Simulation summary

KIrSe2 in P-3m1 by GAM → electron band mass 0.37 m_e
Al2B3As3Sb2 in Imm2 by MACE-MPA-0 (machine-learned potential) (remark: doubtful: it relaxed to a cell whose proportions differ from the given one's by over 8%) → GH 32.44 GPa, Hill-averaged Young's modulus 86.45 GPa, ν_VRH 0.332, empirically estimated Vickers hardness 4.899 GPa, speed of sound (longitudinal, polycrystalline) 5.155 km s⁻¹, transverse sound velocity vt of the polycrystalline aggregate 2.583 km s⁻¹